With r2SCAN meta-GGA, we obtain for Ca2Pd2Sb (Fdd2) a modulus of elasticity in shear of 24 GPa and a modulus of elasticity in tension of 64 GPa.
With r2SCAN meta-GGA, we obtain for Sc2CoIrSi2 (Pmc21) a modulus of elasticity in shear of 92 GPa and a modulus of elasticity in tension of 228 GPa.
Calculations on BaNiP (P63/mmc) with r2SCAN meta-GGA yield a modulus of elasticity in shear of 36 GPa and a modulus of elasticity in tension of 93 GPa.
Calculations on AgAuSc2O4 (R-3m) with r2SCAN+rVV10 yield a modulus of elasticity in shear of 40 GPa and a modulus of elasticity in tension of 110 GPa.
With r2SCAN meta-GGA, we obtain for TbNiGe (I41md) a modulus of elasticity in shear of 44 GPa and a modulus of elasticity in tension of 117 GPa.
Calculations on MgBe8C3N2 (P-3m1) with r2SCAN meta-GGA yield a modulus of elasticity in shear of 210 GPa and a modulus of elasticity in tension of 467 GPa.
With DFT (PBEsol), we obtain for La2Ni2S (R-3m) a modulus of elasticity in shear of 30 GPa and a modulus of elasticity in tension of 81 GPa.
With r2SCAN+rVV10, we obtain for CsNdSe2 (R-3m) a modulus of elasticity in shear of 22 GPa and a modulus of elasticity in tension of 56 GPa.
With r2SCAN meta-GGA, we obtain for Ta3W4C3 (I4/mmm) a modulus of elasticity in shear of 184 GPa and a modulus of elasticity in tension of 465 GPa.
Calculations on Li5AuO4 (C2/m) with r2SCAN meta-GGA yield a modulus of elasticity in shear of 44 GPa and a modulus of elasticity in tension of 112 GPa.
With r2SCAN meta-GGA, we obtain for Ni2Cu2Al3Si (Pn-3m) a modulus of elasticity in shear of 54 GPa and a modulus of elasticity in tension of 146 GPa.
Calculations on Ti3CuO (Cmcm) with r2SCAN meta-GGA yield a modulus of elasticity in shear of 94 GPa and a modulus of elasticity in tension of 239 GPa.
With r2SCAN meta-GGA, we obtain for TlTi6O4N4 (P21/m) a modulus of elasticity in shear of 45 GPa and a modulus of elasticity in tension of 120 GPa.
Calculations on RhGeP (Pmn21) with r2SCAN meta-GGA yield a modulus of elasticity in shear of 94 GPa and a modulus of elasticity in tension of 236 GPa.
Calculations on Ba2CrS4 (Pnma) with r2SCAN meta-GGA yield a modulus of elasticity in shear of 17 GPa and a modulus of elasticity in tension of 44 GPa.
With r2SCAN meta-GGA, we obtain for ZrW2N4 (Pbcn) a modulus of elasticity in shear of 135 GPa and a modulus of elasticity in tension of 348 GPa.